According to transition-state theory on r2SCAN+rVV10, the reaction N-H* + BCl3 → N-BCl2* + HCl (first ligand exchange) on Si(100)-(2×1) fully terminated by H–Si–Si–NH2 dimers, all oriented the same way along the row (simulation cell of area 1.18 nm²) (remark: this method missed its lab check on barriers; the products lie above the transition state) has a log10 of the rate constant of crossing the barrier in s⁻¹ (from the adsorbed state, 100 °C) of 9.2, a log10 of the rate constant of crossing the barrier in s⁻¹ (from the adsorbed state, 200 °C) of 9.9, a log10 of the rate constant of crossing the barrier in s⁻¹ (from the adsorbed state, 300 °C) of 10.4 and a log10 of the rate constant of crossing the barrier in s⁻¹ (from the adsorbed state, 400 °C) of 10.7. At the transition-state theory on HSE06-D3(BJ)//r2SCAN+rVV10 with a ωB97M-V cluster correction level, the etch step (*O)3SiF + HCl(g) + H2O(g) → (*O)2SiClF + *OH + H2O(g) (HCl breaking the Si-O back bond, with H2O as the proton's relay) on amorphous SiO2 with 4.1 OH per nm² (at the Si that starts bonded to F at 1.58, O at 1.60, O at 1.61 and O at 1.63 Å, whose 1.63 Å bond breaks, 1.45 nm² cell) (remark: r2SCAN+rVV10 missed its lab check on barriers; a lower path may exist; one patch of a glass that a learned potential made; one site of one small amorphous model; the reference surface relaxed to a lower form; the surface is metastable, as it has a lower form) shows a log10 of the rate constant of crossing the barrier in s⁻¹ (from the adsorbed state, 25 °C) of -5.8, a log10 of the rate constant of crossing the barrier in s⁻¹ (from the adsorbed state, 250 °C) of 2.2 and a log10 of the rate constant of crossing the barrier in s⁻¹ (from the adsorbed state, 600 °C) of 6.5. At the transition-state theory on HSE06-D3(BJ)//r2SCAN+rVV10 with a CCSD(T) cluster correction level, the reaction Br* + H* → HBr(g) (recombinative desorption) at two neighbouring atoms of a step's edge (Ge-Br and Ge-H) on otherwise H-covered Si(001)-(2×1) with SB steps (nonrebonded) (surface supercell of 4.73 nm²) (remark: r2SCAN+rVV10 missed its lab check on barriers; a spin crossing wasn't calculated; a state with two lone dangling bonds may have a lower, spin-polarized form; the products lie above the transition state; the saddle may be that of another motion) shows a log10 of the rate constant of crossing the barrier in s⁻¹ (400 °C) of -6.3, a log10 of the rate constant of crossing the barrier in s⁻¹ (600 °C) of -1.8, a log10 of the rate constant of crossing the barrier in s⁻¹ (800 °C) of 1.0 and a log10 of the rate constant of crossing the barrier in s⁻¹ (1000 °C) of 3.0.